V5Ni [P63/mmc], +1.8% shear, axes [1-100] and [0001] by MEAM (force field) => ΔE vs. the undeformed cell 0.180 meV/atom, tangential stress 0.235 GPa